Calculated properties

- PbHg4S4Se in R3m: r2SCAN (remark: without LO-TO splitting) ω_max(Γ) 248 1/cm